Computed values

With r²SCAN, we obtain for In2Ni2Te in P-6m2 a polycrystalline shear wave velocity of 1.725 km s⁻¹ and a θ_D from elastic constants of 212.8 K.
With SevenNet-0 (machine-learned potential), we obtain for PdCo8 in I4/mmm (+3% biaxial strain in the (001) plane) a lowest q = 0 optical phonon frequency ν_opt (minus sign if imaginary) of 89.47 cm^-1.
Calculations on cubic Mg3Cd in Fm-3m, cubic (in the Mg3Nd lattice) with PBEsol yield a N(E) within ~0.2 eV of E_F of 0.428 states/eV per atom and a ⟨v_F⟩ of 12.59 10⁵ m/s.
With PBEsol+DMFT, we obtain for tetragonal LuRuSn in P4/nmm, tetragonal a largest lasting magnetic moment of any d shell in the paramagnetic regime of 0.037 μB, a maximum equal-time d-shell moment of 1.450 μB and an effective mass enhancement of 1.063.
With DD-PBE0, we obtain for orthorhombic BaSrMgTe3 in Cmcm, orthorhombic a calculated E_gap of 2.70 eV.
With r²SCAN, we obtain for monoclinic BaSr2Au3O6 in C2/m, monoclinic an atomic volume of 20.9 Å3/atom.
With HSE06, we obtain for orthorhombic BaSr3H4As4 in Imm2, orthorhombic (remark: without LO-TO splitting) a highest optical phonon frequency at Γ of 2268 cm^-1.
With PBEsol, we obtain for triclinic Zn3CdSSe2Te in P1, triclinic (uniaxial [001] strain of +1.6%, laterally clamped) a calculated E_gap of 0.89 eV.
With PBEsol, we obtain for tetragonal Ag2Pd3Zn in P4/mmm, tetragonal a N(E) within ~0.2 eV of E_F of 0.329 states/eV per atom.
With r²SCAN, we obtain for Cd4HgSSe4 in R3m (+0.8% biaxial strain in the (0001) plane) a lowest q = 0 optical phonon frequency ν_opt (minus sign if imaginary) of 19.55 cm^-1.
Calculations on tetragonal Cs2TeCl4I2 in I4/mmm, tetragonal (at 3 GPa) with DD-RSH-CAM yield a calculated min. direct gap of 2.797 eV.
With LDA, we obtain for hexagonal YSi2 in P6/mmm, hexagonal a N(E) within ~0.2 eV of E_F of 0.605 states/eV per atom and a ⟨v_F⟩ of 6.636 10⁵ m/s.